First-principles data

We ran r²SCAN+rVV10 on a bilayer of α-In2Se3-type Ga2Se3 (fourfold side up) on α-In2Se3-type Ga2Se3 (fourfold side down) with its upper layer shifted 1/6 of the cell's long diagonal from AbBcA AbCcA stacking (sites lettered from the bottom, anions in capitals, AbBcA BcAaB is at 1/3) (remark: not checked against measurements) and found that its energy relative to AbBcA BcAaB stacking is 43.52 meV per unit cell and its d_int (distance between the layers' facing atomic planes) is 3.435 Å.